Calculated properties

When ordered NbMoSe2.5S0.5 (Pm, monoclinic) (+0.8% biaxial strain in the (001) plane) is calculated with PBE, the maximum first-shell bond length around selenium is 3.069 angstrom and the strain perpendicular to the (001) plane is -0.347 %. We ran r2SCAN on HfMo2N3 (P-6m2) (+2.4% biaxial strain in the (0001) plane) and found that its lattice parameter a is 3.003 angstrom, its unit-cell parameter c is 16.84 angstrom, its mass per unit volume is 10.41 g cm⁻³, its average nearest-neighbor distance is 2.217 angstrom, its shortest center-to-vertex distance in the N coordination polyhedron is 2.205 angstrom and its maximum first-shell bond length around nitrogen is 2.267 angstrom.